We ran vdW-DF3-opt1 on neutral interstitial calcium (Caᵢ) in CaYZn₁₀ (Pmmm, No. 47) (24-atom cell, from the pure elements) (remark: doubtful: it includes the strain energy of another functional's geometry) and found that its formation energy is 2.0 eV.

We ran PET-OMAD-S (machine-learned potential) on neutral tungsten on the nickel site (W_Ni) (site 3 of 3) in WNi₇ (P-6m2, No. 187) (24-atom cell, W-rich) and found that its formation energy is 0.5 eV.

We ran DFT-HSE06 on neutral rhodium on the antimony site (Rh_Sb) in Ba₆RhSb₂ (P31m, No. 157) (27-atom cell, from the pure elements) (remark: doubtful: it includes the strain energy of another functional's geometry) and found that its formation energy is 2.5 eV.

We ran DFT-r2SCAN on a neutral Hf vacancy (next to 12 Fe, 3 Ga and 1 Hf) in Hf3Fe8Ga (Cm) (36-atom cell, from the pure elements) (remark: doubtful) and found that its formation energy is 3.8 eV.

When neutral aluminum on the niobium site (Al_Nb) in SrNbIr₂Al (I-4m2, No. 119) (25-atom cell, from the pure elements) is calculated with DFT-PBEsol, the formation energy is -0.7 eV.

We ran DFT-PBEsol on a neutral vacant antimony site (Vac_Sb) (4-fold site) in K₂NaInSb₂ (Cmce, No. 64) (24-atom cell, from the pure elements) (remark: doubtful) and found that its formation energy is 1.8 eV.

When a neutral He interstitial in Cs2LiMnH6 (P-3) (30-atom cell, from the pure elements) is calculated with DFT-PBEsol, the formation energy is 0.4 eV.

When a neutral Cu vacancy (next to 1 Al, 4 Cu and 4 Ti) in TiCu2Al (P4mm) (48-atom cell, from the pure elements) is calculated with SevenNet-l3i5 (machine-learned potential), the formation energy is 1.1 eV.

We ran optB88-vdW on a neutral vacant germanium site (Vac_Ge) (4-fold site) in LaIr₂Ge₂ (P4/nmm, No. 129) (30-atom cell, from the pure elements) (remark: doubtful: it includes the strain energy of another functional's geometry) and found that its formation energy is 1.4 eV.

We ran DFT-PBEsol on a neutral vacant strontium site (Vac_Sr) (site 1 of 4) in Sr₄Zr₄O₁₁ (P1, No. 1) (38-atom cell, from the pure elements) and found that its formation energy is 2.3 eV.

When neutral interstitial krypton (Krᵢ) in UV₂O₆ (P-31m, No. 162) (27-atom cell, from the pure elements) is calculated with DFT-PBEsol, the formation energy is 6.3 eV.

When neutral arsenic on the indium site (As_In) in InAlAsSb (P3m1, No. 156) (36-atom cell, from the pure elements) is calculated with PET-OMat-S (machine-learned potential), the formation energy is 1.3 eV.

We ran DFT-r2SCAN on a neutral Si-on-C antisite (site 2 of 8) in TaSi7C8 (Cm) (32-atom cell, from the pure elements) and found that its formation energy is 4.2 eV.

We ran rVV10 on a neutral vacant selenium site (Vac_Se) (site 2 of 3) in Al₂Se₃ (P3m1, No. 156) (45-atom cell, Se-rich) and found that its formation energy is 3.3 eV.

When a neutral B vacancy (3-fold site) in HfNb2B4 (Immm) (35-atom cell, from the pure elements) is calculated with DFT-PBEsol, the formation energy is 2.9 eV.

When a neutral vacant carbon site (Va_C) (site 1 of 5) in Ti₃VWC₅ (R3m, No. 160) (40-atom cell, from the pure elements) is calculated with DFT-r2SCAN, the formation energy is 0.3 eV.

When a neutral vacant gold site (Vac_Au) (site 3 of 3) in Cs₄Au₃Ag (Pmm2, No. 25) (32-atom cell, from the pure elements) is calculated with DFT-PBEsol, the formation energy is 0.4 eV.

We ran DFT (LDA) on a neutral Ir vacancy (14-fold site) in Mg2Ir5AlB2 (P4/mbm) (40-atom cell, from the pure elements) (remark: doubtful: it includes the strain energy of another functional's geometry) and found that its formation energy is 2.1 eV.

We ran DFT-PBEsol on neutral interstitial hydrogen (Hᵢ) in Pt₂NiCuAl₂ (R3m, No. 160) (24-atom cell, from the pure elements) and found that its formation energy is -0.1 eV.

We ran r2SCAN+rVV10 on a neutral vacant platinum site (Vac_Pt) (site 3 of 5) in HfMn₃Pt₁₂ (P4/mmm, No. 123) (32-atom cell, from the pure elements) (remark: doubtful: it includes the strain energy of another functional's geometry) and found that its formation energy is 2.2 eV.

When neutral phosphorus on the sulfur site (P_S) (next to 2 Cu and 2 Pt) in PtCuPS₂ (Cmc2₁, No. 36) (30-atom cell, from the pure elements) is calculated with DFT-PBEsol, the formation energy is 0.9 eV.

We ran DFT-HSE06 on a neutral Co vacancy in Fe4Co4Ni5 (I4/m) (26-atom cell, from the pure elements) (remark: doubtful: it includes the strain energy of another functional's geometry) and found that its formation energy is 1.5 eV.

We ran PET-MAD-S 1.6 (machine-learned potential) on a neutral vacant yttrium site (Vac_Y) (14-fold site) in Y₄O (Pm-3m, No. 221) (35-atom cell, Y-rich) and found that its formation energy is 2.1 eV.

When a neutral C vacancy in Ti3TaC (C2/m) (30-atom cell, from the pure elements) is calculated with r2SCAN+SOC (remark: doubtful: it includes the strain energy of another functional's geometry), the formation energy is 2.4 eV.

When neutral interstitial zirconium (Zrᵢ) in Zr₄CO (Pnc2, No. 30) (24-atom cell, from the pure elements) is calculated with SevenNet-l3i5 (machine-learned potential), the formation energy is 4.1 eV.

When a neutral vacant oxygen site (Vac_O) (next to 3 Bi and 1 Pb) in PbBiO₂F (P2₁/m, No. 11) (30-atom cell, from the pure elements) is calculated with SevenNet-l3i5 (machine-learned potential), the formation energy is 3.8 eV.

When a neutral Zr-on-Te antisite (site 4 of 7) in HfZr3STe7 (P3m1) (48-atom cell, from the pure elements) is calculated with optPBE-vdW (remark: doubtful: it includes the strain energy of another functional's geometry), the formation energy is 3.0 eV.

When a neutral vacant copper site (Vac_Cu) in Cs₂AgCuO₄ (Amm2, No. 38) (32-atom cell, from the pure elements) is calculated with r2SCAN+rVV10, the formation energy is 5.4 eV.

We ran WC on a neutral N vacancy in V2ZnN (R-3m) (28-atom cell, from the pure elements) (remark: doubtful: it includes the strain energy of another functional's geometry) and found that its formation energy is 3.8 eV.

We ran MACE-MPA-0+D3(BJ) (machine-learned potential) on neutral interstitial hydrogen (Hᵢ) in Cd₂SeTe (P3m1, No. 156) (36-atom cell, from the pure elements) and found that its formation energy is 1.1 eV.

We ran DFT-r2SCAN on a neutral vacant germanium site (Vac_Ge) in KLaGeS₄ (P2₁, No. 4) (28-atom cell, from the pure elements) and found that its formation energy is 3.8 eV.

We ran PET-OMat-S (machine-learned potential) on a neutral vacant nickel site (Vac_Ni) in UNi₄Zn (F-43m, No. 216) (24-atom cell, from the pure elements) and found that its formation energy is 1.5 eV.